Computed values

oxygen interstitial in melt-quenched amorphous InGaZnO<sub>4</sub> (270 K/ps), at a site where it rests at charge 0 as a peroxide ion, with O bonded to Zn at 1.94 Å, Zn at 1.98 Å, and O bonded to Zn at 1.93 Å, In at 2.15 Å by HSE06 (relaxed in HSE06) (remark: a learned potential made the glass; not checked against measurements, and a related check on crystals missed; one site in one model) => U_eff -0.08 eV
interstitial C near the SiO<sub>2</sub>/4H-SiC interfaces on both polar faces, 0.5 Å into the 4H-SiC from interface 1, the Si face, (0001), of 4H-SiC against SiO2, bonded to 2 C + 1 Si at charge +2, bonded to 1 C + 3 Si at charge -2 by HISS (remark: one site in one model; a lower state of another sort isn't counted; the same calculation in HSE06 missed its lab check) => effective U for charge state 0 1.35 eV
V_Ga near the interface of pseudomorphic Al<sub>0.5</sub>Ga<sub>0.5</sub>N on GaN(0001), 6.0 Å into the Al0.5Ga0.5N from interface 2, the N face, (000-1), of GaN against Al0.5Ga0.5N, at a site bonded to 4 N by HSE06 (remark: one site in one model; a broken-symmetry spin state; this method missed its lab check) => effective U for charge state 0 0.71 eV